1. Ba2TiPbO6 in No. 99, F_i⁰, relative to the pure elements, supercell of 30 atoms: r2SCAN+rVV10 (remark: doubtful: it includes the strain energy of another functional's geometry) formation enthalpy -0.50 eV
2. β-Ga2O3 in C2/m, (100) surface, 18.2 Å film: DFT (LDA) (remark: doubtful: it includes the strain energy of another functional's geometry) surface energy per unit area 0.83 J/m^2
3. In6PN5(10-10) slab in No. 157, 10.9 Å thick film: DFT (r2SCAN) theoretical Eg 0.60 eV
4. Mg2Sn2As3 in No. 160: DFT (PBE) heat of formation -0.21 eV atom⁻¹
5. Ni4GeSi3 in No. 146, Pb_Ge, site fraction 1/4: DFT (PBEsol) density of states N(E) averaged over approximately EF ± 0.4 eV 0.410 states/eV per atom
6. ScInO3 in R-3: MACE-MPA-0 (machine-learned potential) volume 12.6 A^3/atom
7. Mg5Au(10-10) slab in No. 155, 4.6 Å thick film: DFT (r2SCAN) density of states N(E) averaged over approximately EF ± 0.2 eV 0.511 states/eV per atom
8. YAl2N3(1 0 0) slab in No. 11, 5.6 Å thick film: DFT (r2SCAN) electron work function 2.92 eV
9. antifluorite K2PtCl6 in Fm-3m, (110) surface, 13.7 Å film: BLYP ionisation energy 6.51 eV
10. In4AlGa3N8 in No. 6: DFT (PBE) average electron effective mass 0.07 mₑ
11. Cd2SSe in R3m, (11-20) surface, 8.4 Å film: PBE+D3(BJ) theoretical lowest direct bandgap 1.624 eV
12. NiP(0 1 0) slab in No. 61, 6.9 Å thick film: DFT (PBEsol) electron work function 5.22 eV
13. In4GaSb5 in No. 8: DFT (PBE) (remark: without LO-TO splitting) highest optical phonon frequency at Γ 187 cm⁻¹
14. Hf4CN3 in R-3m, neutral Hf vacancy (next to 6 N), 32-atom cell, from the pure elements: DFT (r2SCAN) formation enthalpy 2.12 eV
15. Sc2AlN3(0 1 0) slab in No. 71, 8.9 Å thick film: DFT (LDA) electron affinity 3.67 eV
16. MoIr(11-20) slab in No. 187, 8.3 Å thick film: DFT (PBEsol) average distance from each atom to its closest neighbor 2.602 angstrom, extent of the slab's atomic coordinates along the surface normal 6.645 angstrom, minimum distance between any two atoms 2.552 angstrom
17. chalcopyrite CaGeN2(1 1 0) slab, 7.7 Å thick film: PBE+D3(BJ) surface energy per unit area 1.68 J/m^2
18. Pb2HfZrO6 in No. 25: DFT (PBEsol) volume 14.3 A^3/atom
19. Mo2S3Se in No. 156, N_S (site 2 of 3), site fraction 1/12: DFT (PBEsol) theoretical electronic gap between occupied and empty levels 0.000 eV
20. TiHfCN in No. 166: DFT (PBE) density of states N(E) averaged over approximately EF ± 0.2 eV 0.311 states/eV per atom
21. BPS4 in No. 82: DFT (PBEsol) average electron effective mass 2.06 mₑ
22. ScInSe3 in No. 156: PET-OMat-S+D3(BJ) (machine-learned potential) elastic stiffness c44 12.01 GPa
23. PdAu, thin film exposing the (11-20) face, approx. thickness: 7 Å, orientation: {110} (parent cubic basis): DFT (PBE) (remark: doubtful) density of states N(E) averaged over approximately EF ± 0.2 eV 0.768 states/eV per atom
24. HfSiO4 in Cmmm, (010) surface, 16.4 Å film: DFT (r2SCAN) surface energy per unit area 1.53 J/m^2